First-principles data

| Compound | Space group | System | Method | Remark | Result |
|---|---|---|---|---|---|
| an O vacancy in amorphous In-Ga-Zn oxide (In:Ga:Zn = 10:1:1) | - | 177-atom sample no. 1 | DD-PBE0 + transition-state theory with r²SCAN prefactors | a learned potential made the glass; not checked against measurements; a lower path may be missing | lg(D / cm² s⁻¹) at 100 °C for q = +2 -24.2; lg(D / cm² s⁻¹) at 200 °C for q = +2 -19.1; lg(D / cm² s⁻¹) at 300 °C for q = +2 -15.8; lg(D / cm² s⁻¹) at 400 °C for q = +2 -13.5 |
| γ-InSe:N (R3m) with 2% of Se replaced by N (3.4 × 10^20 cm^-3) | - | bulk layered crystal, periodic array of neutral dopants, site beside 3 In (in its layer's lower half, along z), at the undoped r2SCAN+rVV10 lattice, site symmetry 3m, no spin-orbit coupling | LAK on r²SCAN+rVV10 geometries | not checked against measurements; another form is close in energy, and other methods may prefer it; its carriers are neither clearly free nor bound | M_tot per dopant 0.98 Bohr magnetons; local magnetic moment of N 0.40 Bohr magnetons; spin magnetic moment on the atoms coordinating N -0.03 Bohr magnetons |
| MgO(100) surface without adsorbates | - | one impact of a neutral 25 eV Ar atom, incident along the normal, aimed at a point 0.1 Å from the highest Mg atom, on a line that passes 0.10 Å from Mg at the top and 0.09 Å from O 2.1 Å below the top, slab at 0 K, at the moment of the greatest force on the projectile | PBEsol on r²SCAN geometries | not checked against measurements; one trajectory, not a mean | potential energy referenced to the undisturbed surface and a distant projectile 10.79 eV |
| amorphous oxide of Ga and Zn in the atomic ratio 1:5 | - | Ga atom (bonded to 4 O at 1.82 to 1.88 Å), defect-free, quenched sample 5 | LAK on r²SCAN geometries | such values missed their lab check; a learned potential made the glass | C_Q (e²qQ/h) of ⁷¹Ga 11.2 MHz |
| the gas-phase silylation Ir(hfac)(CO)2 + Si2H6 → Ir(SiH3)(CO)2 + SiH3OC(CF3)(CHC(CF3)(O)) | - | hfac: hexafluoroacetylacetonate | PW6B95-D3(BJ)//ωB97X-D3(BJ) | not checked against measurements | enthalpy of the singlet transition state for step 1 of 2 relative to the separated reactants at 298 K 71.8 kJ mol⁻¹ |
| Sc/W co-substituted Pca2₁ ZrO₂ (Sc on 6.25% of cation sites, W on 3.12% of cation sites) | - | stress-free, one quasi-random Zr29Sc2WO64 cell, uniform polarization reversal through the tetragonal structure | LDA | the same calculation in r2SCAN+rVV10 missed its lab check; real films switch at far lower fields | intrinsic coercive field from max. dE/dP along the path, forward switching 10.5 MV/cm; theoretical intrinsic coercivity from the steepest slope of the polarization-reversal path, backward 10.8 MV/cm |
| V single atom on defective free-standing 1H-WSe₂ monolayer with a four-atom vacancy (1 W + 3 neighbouring Se) cut from the upper side | - | - | RPBE on r²SCAN+rVV10 geometries | the same calculation in r2SCAN+rVV10 missed its lab check | adsorption energy at the most stable site, relative to the isolated atom (positive = bound) 5.86 eV; energy of the lowest-energy site referenced to the adatom on the pristine sheet -4.70 eV |
| cubic Y2O3 | Ia-3 | Ca on Y's site next to F on O's site, in its lowest form at each charge | HSE06 | not checked against measurements | relaxation volume ΔV_rel of the -1 charge state, Fermi energy at the valence band edge 5.4 Å^3; relaxation volume for q = -1, EF at the CBM 0.8 Å^3 |
| adsorbate-free Cu(110) surface | - | ordered monolayer of the amine C10H6F17N (R-NH2 → RNH2*, R = 1H,1H,2H,2H-perfluorodecyl), 2.79 molecules per nm², 1 per cell | BEEF-vdW on rev-vdW-DF2 geometries | not checked against measurements; a thicker slab binds a little more weakly | energy change per molecule on reaction of the gas with the uncoated surface (negative if energy is released) -1.32 eV |
| amorphous oxide of In and Ga in the atomic ratio 2:1 | - | O atom (of a hydroxyl; neighbours In at 2.17 Å (which has 6 O), In at 2.29 Å (5 O), In at 2.38 Å (6 O); H at 0.985 Å; 0.98 Å from the defect) at interstitial H (charge -1; as a hydroxyl; nearest metals In at 2.4 Å, Ga at 2.4 Å, In at 2.6 Å, In at 2.6 Å and In at 3.1 Å) | r2SCAN | such values missed their lab check; a learned potential made the glass; metals trap two of the electrons, and in HSE06 such forms are almost never as stable as charge +1; includes a lasting rearrangement of the glass | C_Q (e²qQ/h) of ¹⁷O -4.35 MHz; EFG asymmetry parameter η 0.61 |
| β-Si₃N₄(0001) with 6.0 NH₂/nm² and 6.0 NH/nm² | - | band of the antisymmetric Si-N stretch of NH bonded to two Si (mixed with the bend of CH bonded to two C and Ru; one mode per cell) at the reacting site after the step Ru(chd)(CO)3 → Ru(chd)(CO)2* + CO (chd = 1,3-cyclohexadiene), 1.5 nm² cell | rev-vdW-DF2 | such values missed their lab check in r2SCAN+rVV10; the product may have lower forms | harmonic vibrational frequency 900 1/cm |
| O vacancy with added N near the amorphous HfO₂/amorphous InGaZn₄O₇ interface | - | 0.2 Å into the amorphous HfO2 from interface 1 | HISS | one site in one model; the defect moves or rebonds away from this site; a lower structure may be missing; the passivant doesn't stay bonded at the defect; a nearby site is lower; a lower state of another sort isn't counted; includes a wider rearrangement of the stack; not checked against measurements | passivation energy with respect to molecular N₂ for EF at midgap of amorphous InGaZn₄O₇ (exothermic < 0) 0.67 eV; reaction energy of passivation by NH₃ with release of 3/2 H₂, Fermi level at midgap of amorphous InGaZn₄O₇ (negative = exothermic) 1.90 eV |
| hydrogenated amorphous silicon carbide (a-SiC:H, 42 at.% H, Si₄₀C₄₄H₆₀ cell) | - | reaction Si-Si + HBr → Si-Br + H-Si of one molecule with one Si-Si bond, at one 2.39 Å bond picked as typical, with the attacked Si bonded to 1 H, 2 C and 1 Si, and the leaving Si to 2 C and 2 Si at angles of 95°, 115° and 130° to the bond | transition-state theory on r²SCAN+rVV10 | not checked against measurements; the glass is a bond-switching model; may be several orders of magnitude too high; the highest of 2 saddles; no tunnelling or back reaction | lg k at 25 °C (rate constant k in s⁻¹, reactant molecule already beside the bond) -17.3; log10 of the rate in s⁻¹, normalized per bond, at the equilibrium gas loading for 1 bar and 25 °C -34.8 |
| H_i defect in amorphous In-Sn oxide, cation ratio In:Sn = 9:1 | - | 153-atom sample no. 1 | HSE06 (relaxed in HSE06) | a learned potential made the glass; not checked against measurements; the RPA puts such levels lower in energy | level depth EC − ε(+1/-1) with each charge at its own most stable site (charge -1 limited to the hydride form) -1.58 eV; depth of the thermodynamic transition level ε(+1/-1) below the CBM, using the most stable site for each charge -1.19 eV |
| AlF₃/α-AlF₃(01-12) with one AlF₃ unit added | - | ligand transfer F* + GeCl4 → Cl* + GeFCl3, which hands Cl to the added Al atom (originally bonded to 5 F), 1.92 nm² cell | rev-vdW-DF2//r²SCAN+rVV10 | r2SCAN+rVV10 missed its lab check on barriers; a higher saddle may lie on the way; a lower path may exist; the barrier may be largely the molecule's release from another site | barrier height measured from the adsorbed state 1.19 eV; transition-state energy relative to the separated reactants 0.66 eV; reverse activation barrier relative to the adsorbed products 0.36 eV |
| hexagonal lanthanum oxide | P-3m1, no. 164 | oxygen self-interstitial paired with lanthanum-site aluminum (Oᵢ–Al_La), charge +1, spin 1/2, about C1 symmetry, nucleus: La with 7 O at 2.34 to 2.82 Å, 5.02 Å from the atom with the most spin | PBEsol on HSE06 geometries | the isotropic part lacks core polarization | isotropic HFCC for lanthanum-139 12.9 MHz; lanthanum-139 axial hyperfine parameter b (with A∥ = a + 2b) 3.01 MHz |
| wurtzite gallium nitride | P6₃mc, no. 186 | gallium-site magnesium paired with gallium-site boron (Mg_Ga–B_Ga), charge 0, spin 1/2, about C1 symmetry, nucleus: Ga with 4 N at 1.92 to 1.94 Å, 1.93 Å from the atom with the most spin | HSE06 | - | CQ(⁶⁹Ga) 11.2 MHz; EFG asymmetry parameter η 0.57; N↑ − N↓ in the atom's Voronoi cell -0.004 electrons; site-projected net spin of s character (PAW sphere) -0.006 electrons; p-orbital spin population in the atom's PAW sphere -0.011 electrons; atomic d spin population ρd (PAW sphere) 0.010 electrons |
| gas-phase reaction SiCl₂I₂ + HI → SiClI₃ + HCl | - | - | transition-state theory with Eckart tunneling on r²SCAN-D4//ωB97X-D3(BJ) | the same calculation in ωB97M-V missed its lab check on rates | base-10 logarithm of the limiting high-pressure rate constant k∞ in cm³ molecule⁻¹ s⁻¹ at 100 °C -36.0; base-10 logarithm of the limiting high-pressure rate constant k∞ in cm³ molecule⁻¹ s⁻¹ at 200 °C -31.3; base-10 logarithm of the limiting high-pressure rate constant k∞ in cm³ molecule⁻¹ s⁻¹ at 300 °C -28.2; base-10 logarithm of the limiting high-pressure rate constant k∞ in cm³ molecule⁻¹ s⁻¹ at 400 °C -26.0 |
| hydroxylated α-Al2O3(0001), with 15.3 bridging OH per nm² | - | reaction O-H* + P(NMe2)3 → O-P(NMe2)2* + HNMe2 (first ligand exchange), 1.37 nm² cell | r²SCAN+rVV10 | not checked against measurements | reactant adsorption energy (negative if bound) -0.84 eV; E(separated products) − E(separated reactants) -0.48 eV; reaction energy ΔE from non-interacting reactants to adsorbed products, desorption not included -1.01 eV; energy of desorption of the volatile reaction product 0.52 eV |
| tantalum nitride | P-62m, no. 189 | dissolved Pd, rich limits set by the pure elements or spontaneous vacancies, ignoring other compounds | RPBE on r²SCAN geometries | not checked against measurements; may not be converged with the cell's size; this route is in doubt | Ta-rich equilibrium activation enthalpy of interstitial diffusion, with its most stable site as the zero of energy 6.89 eV; N-rich equilibrium activation enthalpy of interstitial diffusion, with its most stable site as the zero of energy 8.86 eV |
| amorphous oxide of In and Ga in the atomic ratio 1:5 | - | O atom (bonded to 1 In and 2 Ga; 3.83 Å from the defect) at interstitial H (charge +1; as a hydroxyl; nearest metals Ga at 2.4 Å, Ga at 2.6 Å, Ga at 2.9 Å, Ga at 2.9 Å and In at 3.1 Å) | HSE06 on r²SCAN geometries | such values missed their lab check; a learned potential made the glass; includes a lasting rearrangement of the glass | C_Q (e²qQ/h) of ¹⁷O 4.39 MHz |
| SiO₂ on (111) silicon | - | O atom (bonded to 2 Si at 1.59 to 1.78 Å with an angle of 120°; 2.3 Å from the defect's centre; 5.8 Å into the amorphous SiO2 from the other interface) at interstitial H (charge -1; 6.0 Å into the amorphous SiO2 from the interface) in a stack | HSE06 ΔSCF | atoms' shifts narrowly missed their lab check; one small model of the interface | ΔBE(O 1s) vs. the interior mean of defect-free amorphous SiO₂ -2.55 eV |
| amorphous oxide of Ga and Zn in the atomic ratio 1:2 | - | Zn atom (neighbours O at 1.89, 1.92, 2.01 and 2.04 Å; nearest metal Zn at 3.01 Å; 2.33 Å from the defect) at interstitial H (charge +1; as a hydroxyl; nearest metals Zn at 2.3 Å, Zn at 2.4 Å, Ga at 2.5 Å, Zn at 2.5 Å and Zn at 2.5 Å) | HSE06 ΔSCF on r²SCAN geometries | not checked against measurements; a learned potential made the glass; without the cell's charged background, about 0.2 eV higher per unit of positive charge | core-electron binding energy shift ΔCEBE of Zn 2p from the Zn mean in the defect-free film 0.29 eV |
| 2H-molybdenum disulfide | P6₃/mmc, no. 194 | sulfur vacancy paired with molybdenum-site titanium (V_S–Ti_Mo), 2H polytype, at the measured lattice, charge -2, atom: Ti with 5 S at 2.37 to 2.39 Å, part of the defect | PBEsol ΔSCF on r²SCAN geometries | such values missed their lab check, which had only other elements | Ti 2p XPS chemical shift vs. Ti on the Mo site (q = -2) 0.08 eV |
| adsorbate-free Ta(110) surface | - | ordered monolayer of the carboxylic acid C7HF5O2 (R-COOH → RCOO* + ½ H2, R = pentafluorophenyl), 4.35 molecules per nm², 2 per cell | rev-vdW-DF2 | not checked against measurements | work function of the surface without the monolayer 4.99 eV |
| In-Ga-Zn oxide (amorphous, 5:1:6 metal atomic ratio) | - | O atom (bonded to 1 In, 1 Ga and 1 Zn; 3.81 Å from the defect) at an O vacancy with one H 2.7 Å away (charge -1; as H on metal; the missing O was bonded to 2 In and 2 Zn; the metals nearest to the vacant site are In at 1.7 Å, Zn at 1.9 Å, In at 2.0 Å, Zn at 2.7 Å and Ga at 3.6 Å) | r2SCAN | not checked against measurements; a learned potential made the glass; it may ionize in a larger cell; metals trap two of the electrons, and in HSE06 such forms are almost never as stable as charge +1; without the cell's charged background, about 0.2 eV higher per unit of positive charge; with the core hole its sign may differ | O 1s XPS binding energy shift (initial-state approximation) referenced to the mean of all O sites in the defect-free film -0.20 eV; initial-state chemical shift of the O 1s XPS binding energy from the same atom's defect-free value -0.07 eV |
| amorphous oxide of In and Ga in the atomic ratio 1:1 | - | O atom (bonded to 2 In and 1 Ga at 1.81 to 2.13 Å), defect-free, quenched sample 8 | LAK on r²SCAN geometries | such values missed their lab check; a learned potential made the glass | C_Q (e²qQ/h) of ¹⁷O 5.35 MHz |
| V_Si near the Si₄O₅N₂/Si(001) interface | - | 0.6 Å into the Si from interface 2, at a site bonded to 2 O + 2 Si | HISS | one site in one model; shallow levels aren't counted; a nearby site is lower; a lower state of another sort isn't counted; the defect moves or rebonds away from this site; includes a wider rearrangement of the stack; its rebonding leaves an atom further out short of a bond | equilibrium charge state at EF = E_VBM of Si 0.00 e |
| HZO | Pc, no. 7 | oxygen self-interstitial (Oᵢ), net spin 0 μB at charge +2 and 1 μB at charge +1, in a metastable form at charge +2 | HSE06 | one charge is never the lowest (negative U); one vibration describes it poorly; the host also self-traps holes; such barriers missed their lab check, and real ones can be far lower | hole capture barrier Eb (classical, CCD, initial charge state q = +1) 0.52 eV |
| α-cristobalite SiO₂(101) with a single-silanol density of 4.9 × 10^14 cm⁻² | - | etch step (*NH)2(*O)SiF + HF(g) + NH3(g) → (*NH)(*O)SiF2···*NH2 + NH3(g) (HF adding across the Si-N back bond, with NH3 as the proton's relay; NH in place of two of the site's O neighbours), 1.63 nm² cell | ωB97M-V//r²SCAN+rVV10 with a CCSD(T) cluster correction | not checked against measurements; a proton is already shared or passed in the adsorbed state | co-adsorption energy of both molecules before reaction (negative if bound) -1.22 eV |
| the gas-phase protolysis MoBr4 + CH3CH(CH3)OH → Mo(CH3CH(CH3)O)Br3 + HBr | - | - | transition-state theory with Eckart tunneling on ωB97M-V//ωB97X-D3(BJ) | this method missed its lab check on rates | high-pressure-limit log₁₀(reaction efficiency per collision) at 100 °C -5.1; high-pressure-limit log₁₀(reaction efficiency per collision) at 200 °C -5.2; high-pressure-limit log₁₀(reaction efficiency per collision) at 300 °C -5.2; high-pressure-limit log₁₀(reaction efficiency per collision) at 400 °C -5.2 |
| W | Im-3m | solute Ru on the (110) surface, unreconstructed, with the step along [1-11], on the vicinal (5 4 -1) surface with terraces 11.6 Å wide, one Ru per 8.2 Å of step | RPBE on rescaled PBEsol geometries | the same calculation in r2SCAN+rVV10 missed its lab check | energy gain on moving from the preferred terrace site to the preferred step site (positive if more stable at the step) 0.38 eV; step energy change Δβ per unit length (Ru moved from terrace to step) -46 meV/Å; log₁₀ of the step/terrace Boltzmann population ratio per site at 25 °C (lowest-energy site of each, dilute limit) 6.4; log₁₀ of the step/terrace Boltzmann population ratio per site at 200 °C (lowest-energy site of each, dilute limit) 4.1; log₁₀ of the step/terrace Boltzmann population ratio per site at 400 °C (lowest-energy site of each, dilute limit) 2.9 |